Simulation summary

interstitial Zn in a-SiCN:H with 21 at.% H (defect charge 0, energetically preferred site of each cell, arithmetic mean over cells) was studied in r²SCAN+rVV10 on r²SCAN geometries (remark: not checked against measurements; the glass is a bond-switching model; the guest binds to a flaw of the glass in some cells), where its solution energy relative to bulk Zn equals -0.31 eV and its solution energy with a gas-phase Zn atom as reference equals -2.00 eV.

free-standing monolayer h-BN with a four-atom hole (one N and its three neighbours) whose 6 rim atoms are O-substituted, plus one adsorbed Rh atom (at the energy maximum along the penetration reaction coordinate) was studied in r²SCAN+rVV10, where its energy required to deform the sheet equals 0.18 eV.